{"formula": "AlGaB2P4", "sg": "P-42m", "xc": "DFT-PBEsol", "formation energy per atom [eV/atom]": -0.2}
{"formula": "ordered Mg0.375Zn0.625Te", "sg": "Pmm2", "case": "zinc-site silver (site 3 of 3), 1 of 10 replaced", "xc": "DFT (r2SCAN)", "cell parameter a [Å]": 4.416, "b lattice parameter [Å]": 17.61, "unit-cell parameter c [Å]": 6.300, "⟨dNN⟩ (dopant site, 4-fold coordination) [Å]": 2.748, "volumetric strain based on volume per atom [%]": 0.503}
{"formula": "Al5GaAs4Sb2", "sg": "P1", "case": "neutral antimony vacancy (next to 3 Al and 1 Ga), 24-atom cell, chemical potentials of the pure elements", "xc": "SCAN", "remark": "doubtful: it includes the strain energy of another functional's geometry", "ΔEf [eV]": 3.3}
{"formula": "MoCoAl10", "sg": "R-3", "case": "Pt substituting for Co, 1 in 4", "xc": "DFT-PBE", "density of states N(E) averaged over approximately EF ± 0.4 eV [states/eV per atom]": 0.463}
{"formula": "Re2MoTi", "sg": "Fm-3m", "case": "(110) face, 4.4 Å thick", "xc": "PET-OMat-S (machine-learned potential)", "specific surface energy [J m⁻²]": 2.7}
{"formula": "In2GaAs3", "sg": "F222", "xc": "DFT-PBE", "cell volume per atom [A^3/atom]": 28}
{"formula": "Ga3Zr", "sg": "I4/mmm", "case": "(100) face, 5.9 Å thick", "xc": "DFT-PBEsol", "remark": "doubtful: it includes the strain energy of another functional's geometry", "specific surface energy [J m⁻²]": 1.7}
{"formula": "Ga2CdLi", "sg": "P2/m", "case": "neutral gallium antisite on the cadmium site (site 2 of 2), 24 atoms per supercell", "xc": "r²SCAN+D3(BJ)", "density of states N(E) averaged over approximately EF ± 0.4 eV [states/eV per atom]": 0.323}
{"formula": "ordered In0.5Ga0.5P", "sg": "P3m1", "case": "(11-20) face, 8.0 Å thick", "xc": "DFT (r2SCAN)", "IP [eV]": 5.7}
{"formula": "Al2GaInN4", "sg": "P-42m", "case": "neutral gallium vacancy, 32 atoms per supercell", "xc": "DFT-PBE", "calculated widest DOS gap near the Fermi level EF [eV]": 1.157, "calculated ε(lowest unoccupied) − ε(highest occupied) [eV]": 0.053}
{"formula": "Al4GeO8", "sg": "C2/m", "case": "(001) face, 7.6 Å thick", "xc": "AM05", "CBM depth below vacuum [eV]": 5.1}
{"formula": "TiTaSi4", "sg": "C2", "case": "Mo substituting for Ti, 1 in 5", "xc": "DFT-PBE", "remark": "doubtful: it includes the strain energy of another functional's geometry", "ΔE_sub [eV]": 1.3}
{"formula": "m-hafnium oxide", "case": "(010) face, 10.3 Å thick", "xc": "hybrid DFT (HSE06)", "remark": "doubtful: the cell's symmetry or starting geometry may have kept it from a lower structure", "IP [eV]": 4.6}
{"formula": "AlGa6As7", "sg": "Cm", "case": "neutral aluminum antisite on the gallium site (site 1 of 6), 42-atom cell, chemical potentials of the pure elements", "xc": "SevenNet-l3i5+D3(BJ) (machine-learned potential)", "ΔEf [eV]": -0.3}
{"formula": "Te11Se", "sg": "C2", "xc": "PBE+D3(BJ)", "mixing energy relative to Te and Se in the P3121 structure [meV atom⁻¹]": -0.624}
{"formula": "CdGeI4", "sg": "Pm", "xc": "DFT (LDA)", "conduction-band effective mass [m₀]": 0.56}
{"formula": "ScNaO2", "sg": "R-3m", "case": "sodium-site cadmium, biaxial ε∥ = +4.5% on (0001), doping level 1/7", "xc": "PBE+D2", "remark": "doubtful: it includes the strain energy of another functional's geometry", "ΔE_sub [eV]": 3.5}
{"formula": "InGaSe2", "sg": "R3m", "case": "sheet, 4 layers", "xc": "PET-OMat-S+D3(BJ) (machine-learned potential)", "cleaving energy [J m⁻²]": 0.3}
{"formula": "perovskite KMgF3", "sg": "Pm-3m", "case": "neutral Li interstitial, 40-atom cell", "xc": "PBEsol+D3(BJ)", "remark": "doubtful", "cell spin magnetic moment [Bohr magnetons]": 0.000, "largest atomic spin magnetic moment [Bohr magnetons]": 0.000}
{"formula": "Ga2AlAs3", "sg": "P3m1", "case": "(11-20) surface, 8.1 Å film", "xc": "DFT (LDA)", "remark": "doubtful: it includes the strain energy of another functional's geometry", "specific surface energy [J m⁻²]": 0.8}
{"formula": "MgH4As2O8", "sg": "P-1", "case": "arsenic-site phosphorus (site 1 of 2), 1 of 4 replaced", "xc": "PW91", "calculated widest DOS gap near the Fermi level EF [eV]": 3.678, "calculated ε(lowest unoccupied) − ε(highest occupied) [eV]": 3.678}
{"formula": "Li4Ag2InBi", "sg": "R3m", "case": "(11-20) surface, 7.0 Å film", "xc": "RPBE", "density of states N(E) averaged over approximately EF ± 0.2 eV [states/eV per atom]": 0.281}
{"formula": "ZnGeN2", "sg": "R3m", "case": "(11-20) surface, 9.7 Å film", "xc": "DFT-PBE", "nearest-neighbor distance averaged over all atoms [Å]": 1.866, "slab thickness d between the centres of the outermost atoms [Å]": 8.676, "shortest nearest-neighbor distance [Å]": 1.755}
{"formula": "Bi3SbPO4Cl", "sg": "P1", "xc": "MACE-MPA-0 (machine-learned potential)", "cell volume per atom [A^3/atom]": 20}
{"formula": "CeAsS", "sg": "P4/nmm", "case": "(100) face, 3.9 Å thick", "xc": "DFT-PBE", "E_vac − EF [eV]": 4.2}
{"formula": "theta-Ga2Cu", "case": "neutral gallium self-interstitial, 24 atoms per supercell", "xc": "DFT-PBEsol", "largest displacement of a host atom [Å]": 0.204}
{"formula": "CoIrSi2", "sg": "Pmc2_1", "case": "(010) face, 12.4 Å thick", "xc": "SevenNet-l3i5 (machine-learned potential)", "specific surface energy [J m⁻²]": 2.3}
{"formula": "GeSSe", "sg": "P3m1", "case": "isolated sheet, thickness 1 layer", "xc": "PBE+D3", "remark": "doubtful", "IP [eV]": 5.6}
{"formula": "ZnHg5Se3Te3", "sg": "Cm", "xc": "DFT (r2SCAN)", "volumetric mass density [g/cc]": 7.447, "nearest-neighbor distance averaged over all atoms [Å]": 2.671, "cell parameter a [Å]": 16.59, "b lattice parameter [Å]": 4.453, "unit-cell parameter c [Å]": 10.59, "cell angle beta (conventional cell) [°]": 105.7}
{"formula": "Heusler MnRh2Ge", "sg": "Fm-3m", "case": "(110) surface, 6.4 Å film", "xc": "DFT-PBEsol", "density of states N(E) averaged over approximately EF ± 0.2 eV [states/eV per atom]": 0.763, "degree of spin polarisation around EF [%]": 24.62, "largest atomic spin magnetic moment [Bohr magnetons]": 3.831}
{"formula": "Al2BiLaO6", "sg": "I-42m", "case": "neutral aluminum vacancy, 40-atom cell, chemical potentials of the pure elements", "xc": "PBE+D3(BJ)", "remark": "doubtful: it includes the strain energy of another functional's geometry", "ΔEf [eV]": 12.3}
{"formula": "CoNiGeSi", "sg": "Pmc21", "xc": "DFT-PBEsol", "lowest optical phonon frequency at Γ (imaginary shown as negative) [cm^-1]": 125.6}